Calculated properties

Within GGA-PBEsol, a Si atom occupying an In lattice site in Sr3InO [Pm-3m] (substitution level 1/7) is found to have a substitution energy of -0.05 eV. I substituting for Te (site 2 of 3) in Sb4Te3 [C2/m] (1 in 18) was studied in rev-vdW-DF2 (remark: doubtful: it includes the strain energy of another functional's geometry), where its substitution energy equals -0.20 eV.